Calculated properties

Formula  Symmetry  System  Method  Remark  Result
AlW3Mo4  P2  +3.6% shear strain between [010] and [100]  r²SCAN  -  mean NN distance 2.690 Å; minimum first-shell distance around W 2.688 Å; longest W–X distance (X = first-shell neighbor) 2.768 Å
TaNbW2C2N2  Pmm2  +4.5% biaxial strain in the (001) plane, other dimensions held  GGA-PBE  -  DOS within ~0.2 eV of EF 0.085 states/eV per atom
Pb4GeCSn2  Pm  -  GGA-PBEsol  -  DOS within ~0.2 eV of EF 0.398 states/eV per atom
CoPdOS  R3m  -1.2% [0001] uniaxial strain  GGA-PBEsol  -  elastic strain energy 2.138 meV/atom; axial stress under uniaxial loading (tensile positive) -4.732 GPa
NiNa5SO2  P4/mmm  -  r²SCAN  -  spin polarization around the Fermi energy -100 %; maximum site-projected spin moment 0.807 μ_B
Ga2MnRu  P4/mmm  pressure: 6 GPa  PET-OMat-S (machine-learned potential)  -  average volume per atom 13 Å³ per atom
ZnFe2HfO6  R3  +2.25% shear strain between [0001] and [11-20]  PBE0  -  magnetic moment per atom 0.0 μ_B/atom
Cs2Au2I3Cl3  Fmm2  +2.4% uniaxial strain along [001], other dimensions held  HSE06@PBE  -  calculated E_gap 1.0 eV
Ta  Im-3m  -  GGA-PBE  -  DOS within ~0.2 eV of EF 1.352 states/eV per atom; average electron speed at the Fermi level 5.863 10⁵ m/s
SnMgSb2  R3m  -  GGA-PBE  -  E_form -0.1 eV per atom
Mg3SeTe2  Imm2  (010) plane strained biaxially by +0.75%  LDA  without LO-TO splitting  highest-frequency Γ mode without LO–TO splitting 287 cm⁻¹
Bi2Se  P-3m1  +2.4% biaxial (10-10) strain at constant perpendicular cell length  GGA-PBEsol  -  mean NN distance 3.023 Å; minimum first-shell distance around Se 2.936 Å; longest Se–X distance (X = first-shell neighbor) 3.321 Å
CaNaP  P-62m  -  r²SCAN  -  average volume per atom 23 Å³ per atom
InH2F  P4/mmm  -1.5% uniaxial strain along [001]  r²SCAN  -  avg. transverse strain εT 0.133 %
Ni2PdCo2  R-3m  -  GGA-PBE  -  DOS within ~0.2 eV of EF 1.228 states/eV per atom; spin polarization around the Fermi energy -73.03 %; maximum site-projected spin moment 1.771 μ_B
PtSnS4  P-3m1  (0001) plane strained biaxially by +0.75%  PBE+D3(BJ)  -  CBM effective mass 0.40 m0